{"compound": "ruthenium aluminide", "space_group": "Pm-3m", "system": "random distribution of interstitial oxygen, 6.1 per 100 lattice sites", "method": "GGA-PBEsol", "r.m.s. atomic displacement √⟨u²⟩ relative to the lattice sites [Å]": 0.13, "largest principal strain against the perfect crystal at equal volume (in any cell, uncertain by up to 2 points) [%]": 0.5, "average number of Al neighbors per interstitial atom": 2, "average number of Ru neighbors per interstitial atom": 3.8}
{"compound": "W2N", "space_group": "I41/amd", "system": "randomly placed O atoms on N sites, 12.0 per 100 lattice sites, or 36% of the N sites", "method": "GGA-PBEsol", "r.m.s. atomic displacement √⟨u²⟩ relative to the lattice sites [Å]": 0.14, "largest principal strain against the perfect crystal at equal volume (in any cell, uncertain by up to 2 points) [%]": 2.8}
{"compound": "AlCu", "space_group": "C2/m", "system": "vacancies created by randomly removing Cu atoms, 6.0 per 100 lattice sites, or 12% of the Cu sites", "method": "GGA-PBEsol", "r.m.s. atomic displacement √⟨u²⟩ relative to the lattice sites [Å]": 0.12, "largest principal strain against the perfect crystal at equal volume (in any cell, uncertain by up to 2 points) [%]": 1.0}
{"compound": "nickel disilicide", "space_group": "Fm-3m", "system": "vacancies created by randomly removing Ni atoms, 5.8 per 100 lattice sites, or 17% of the Ni sites", "method": "GGA-PBEsol", "r.m.s. atomic displacement √⟨u²⟩ relative to the lattice sites [Å]": 0.10, "largest principal strain against the perfect crystal at equal volume (in any cell, uncertain by up to 2 points) [%]": 0.4}
{"compound": "trimolybdenum silicide", "space_group": "Pm-3n", "system": "molybdenum atoms randomly occupying silicon lattice sites, 6.2 per 100 lattice sites, or 25% of the Si sites", "method": "GGA-PBEsol", "r.m.s. atomic displacement √⟨u²⟩ relative to the lattice sites [Å]": 0.03, "largest principal strain against the perfect crystal at equal volume (in any cell, uncertain by up to 2 points) [%]": 0.1}
{"compound": "Al3V", "space_group": "I4/mmm", "system": "randomly placed V vacancies, D022 structure, 6.2 per 100 lattice sites, or 25% of the V sites", "method": "GGA-PBEsol", "r.m.s. atomic displacement √⟨u²⟩ relative to the lattice sites [Å]": 0.05, "largest principal strain against the perfect crystal at equal volume (in any cell, uncertain by up to 2 points) [%]": 0.4}
{"compound": "AlZr", "space_group": "Cmcm", "system": "aluminum atoms randomly occupying zirconium lattice sites, 6.2 per 100 lattice sites, or 12% of the Zr sites", "method": "GGA-PBEsol", "r.m.s. atomic displacement √⟨u²⟩ relative to the lattice sites [Å]": 0.16, "largest principal strain against the perfect crystal at equal volume (in any cell, uncertain by up to 2 points) [%]": 2.3}
{"compound": "titanium disilicide", "space_group": "Fddd", "system": "phosphorus atoms randomly occupying silicon lattice sites, 11.9 per 100 lattice sites, or 18% of the Si sites", "method": "GGA-PBEsol", "r.m.s. atomic displacement √⟨u²⟩ relative to the lattice sites [Å]": 0.05, "largest principal strain against the perfect crystal at equal volume (in any cell, uncertain by up to 2 points) [%]": 0.4}
{"compound": "AlPt", "space_group": "P213", "system": "vacancies created by randomly removing Al atoms, 6.2 per 100 lattice sites, or 12% of the Al sites", "method": "GGA-PBEsol", "r.m.s. atomic displacement √⟨u²⟩ relative to the lattice sites [Å]": 0.07, "largest principal strain against the perfect crystal at equal volume (in any cell, uncertain by up to 2 points) [%]": 0.2}
{"compound": "rhodium aluminide", "space_group": "Pm-3m", "system": "random distribution of interstitial hydrogen, 2.8 per 100 lattice sites", "method": "GGA-PBEsol", "r.m.s. atomic displacement √⟨u²⟩ relative to the lattice sites [Å]": 0.05, "largest principal strain against the perfect crystal at equal volume (in any cell, uncertain by up to 2 points) [%]": 0.7, "average number of Rh neighbors per interstitial atom": 2}
{"compound": "nickel monosilicide", "space_group": "Pnma", "system": "germanium atoms randomly occupying silicon lattice sites, 3.1 per 100 lattice sites, or 6% of the Si sites", "method": "GGA-PBEsol", "r.m.s. atomic displacement √⟨u²⟩ relative to the lattice sites [Å]": 0.03, "largest principal strain against the perfect crystal at equal volume (in any cell, uncertain by up to 2 points) [%]": 1.0}
{"compound": "titanium mononitride", "space_group": "Fm-3m", "system": "vacancies created by randomly removing N atoms, 12.0 per 100 lattice sites, or 24% of the N sites", "method": "GGA-PBEsol", "r.m.s. atomic displacement √⟨u²⟩ relative to the lattice sites [Å]": 0.06, "largest principal strain against the perfect crystal at equal volume (in any cell, uncertain by up to 2 points) [%]": 0.3}
{"compound": "Ru2Al3", "space_group": "I4/mmm", "system": "randomly placed Al vacancies, 12.0 per 100 lattice sites, or 20% of the Al sites", "method": "GGA-PBEsol", "remark": "the lattice partly rebuilt itself on relaxing; a cell changed shape, which a film might not allow; not fully relaxed", "r.m.s. atomic displacement √⟨u²⟩ relative to the lattice sites [Å]": 0.54, "largest principal strain against the perfect crystal at equal volume (in any cell, uncertain by up to 2 points) [%]": 9.6}
{"compound": "tantalum mononitride", "space_group": "Fm-3m", "system": "aluminum atoms randomly occupying tantalum lattice sites, 2.9 per 100 lattice sites, or 6% of the Ta sites", "method": "GGA-PBEsol", "remark": "the perfect host distorts too; part may come from the host's own distortion", "r.m.s. atomic displacement √⟨u²⟩ relative to the lattice sites [Å]": 0.16, "largest principal strain against the perfect crystal at equal volume (in any cell, uncertain by up to 2 points) [%]": 2.1}
{"compound": "AlCu3", "space_group": "Pmmn", "system": "anti-site disordering, long-range order parameter 0.00, where 1 is ordered and 0 random", "method": "GGA-PBEsol", "r.m.s. atomic displacement √⟨u²⟩ relative to the lattice sites [Å]": 0.08, "largest principal strain against the perfect crystal at equal volume (in any cell, uncertain by up to 2 points) [%]": 0.5}
{"compound": "rhodium metal", "space_group": "Fm-3m", "system": "random distribution of interstitial oxygen, 2.9 per 100 lattice sites", "method": "GGA-PBEsol", "r.m.s. atomic displacement √⟨u²⟩ relative to the lattice sites [Å]": 0.10, "largest principal strain against the perfect crystal at equal volume (in any cell, uncertain by up to 2 points) [%]": 0.1, "average number of Rh neighbors per interstitial atom": 4}